According to transition-state theory on HSE06-D3(BJ)//r2SCAN+rVV10 (no better than guessing on published processes), the initial uptake of tricarbonyl(2,3-dimethylbutadiene)ruthenium with no inhibitor on amorphous WO3 with 4.1 OH per nm² (a model of tungsten's native oxide) versus methylated amorphous SiO2 (a model of SiOCH), with 2.8 Si-CH3 and 1.4 OH per nm² (precursor pressure at the surface 10 Pa) (remark: r2SCAN+rVV10 missed its lab check on sticking probabilities; first steps on ideal surfaces, not a film's selectivity; one patch of a glass that a learned potential made; the limits are for a further step that takes 1 s or no time; the slab may have a lower form; this approach missed its lab check on selectivity; uptake on SiOCH may be too low; uptake on oxidised W may be too low) has a lower bound of log10 of the oxidized-W-to-SiOCH uptake-rate ratio at 150 °C of 2.5, a lower bound of log10 of the oxidized-W-to-SiOCH uptake-rate ratio at 250 °C of -0.5, a lower bound of log10 of the oxidized-W-to-SiOCH uptake-rate ratio at 350 °C of -1.2, an upper limit of log10 of the uptake rate on oxidized W over that on SiOCH at 150 °C of 9.6, an upper limit of log10 of the uptake rate on oxidized W over that on SiOCH at 250 °C of 10.0 and an upper limit of log10 of the uptake rate on oxidized W over that on SiOCH at 350 °C of 9.6.